First-principles data

CaSn2S5 (Pmmn), sheet, 3 layers by r2SCAN+rVV10 => electron affinity (EA) 4.97 eV
RuRh5Pd2 (I4/mmm), neutral Rh vacancy (next to 8 Rh and 4 Ru), 32-atom cell, from the pure elements by hybrid DFT (HSE06) (remark: doubtful: it includes the strain energy of another functional's geometry) => formation enthalpy 2.49 eV
orthorhombic HgCd2SSe2 (Cmc21, no. 36) by Stillinger-Weber (force field) => volume per atom 26.8 Å^3/atom
monoclinic Hg2SnCs2Te4 (C2/m, no. 12), (010) slab, t_film = 9.4 Å by vdW-DF3-opt2 (remark: doubtful: it includes the strain energy of another functional's geometry) => surface energy γ 0.31 J/m2
trigonal Ga3NPSb (P3m1, no. 156), (11-20) slab, t_film = 5.6 Å by DFT-PBEsol => surface energy γ 0.41 J/m2
rhombohedral AlCuRu4Mo2 (R-3m, no. 166), (11-20) slab, t_film = 10.6 Å by BEEF-vdW => theoretical E_gap 0.00 eV
hexagonal Sn3Ag2Au3 (P63/mcm, no. 193) by DFT-PBEsol => density of electronic states g(E) within roughly 0.4 eV on either side of the Fermi level 0.335 states/eV per atom
trigonal ordered TaMoSe2.5Te1.5 (P3m1, no. 156), neutral Se vacancy (VSe) (site 2 of 5), 36-atom cell, μ_i = μ_i(pure element) by hybrid DFT (HSE06) (remark: doubtful: it includes the strain energy of another functional's geometry) => formation enthalpy 3.24 eV
rhombohedral Sc8CS4 (R-3m, no. 166), neutral C self-interstitial (C_i), 26-atom cell, μ_i = μ_i(pure element) by BEEF-vdW (remark: doubtful: it includes the strain energy of another functional's geometry) => formation enthalpy -1.95 eV
NiNb2S4TeSe (P-1) by r2SCAN+D3(BJ) => ρ 5.210 g/cm³, mean NN distance 2.362 angstrom, lattice parameter a 6.459 angstrom, unit cell dimension b 6.663 angstrom, lattice parameter c 9.222 angstrom, mean separation ⟨d⟩ between selenium and its 3 closest neighbors 2.519 angstrom
cubic Ru3CoV4 (Im-3m, no. 229) by r2SCAN+rVV10 => density of electronic states g(E) within roughly 0.4 eV on either side of the Fermi level 0.917 states/eV per atom, near-E_F spin polarization 55.80 %, maximum spin magnetic moment on a single atom 1.596 μ_B
tetragonal Al2Mo2Ti (P4/mbm, no. 127) by r2SCAN+SOC => theoretical E_gap 0.00 eV
orthorhombic IrTaSi (Pnma, no. 62), neutral interstitial C atom (C_i), cell size N_atoms = 24 by r2SCAN+SOC => density of electronic states g(E) within roughly 0.4 eV on either side of the Fermi level 0.314 states/eV per atom
hexagonal GeSb4Te7 (P-3m1, no. 164), Ni-for-Ge substitution (NiGe), site fraction 1/4 by DFT (r2SCAN) (remark: doubtful: it includes the strain energy of another functional's geometry) => substitution energy E_sub 0.27 eV
tetragonal ordered Ta0.2Nb0.8 (I4/m, no. 87), (001) slab, t_film = 6.5 Å by DFT (r2SCAN) => theoretical E_gap 0.00 eV
monoclinic Mg2Pb2As2O8ClF (C2, no. 5) by DFT-PBEsol (remark: doubtful) => harmonic mean of the directional hole effective masses 2.709 m_e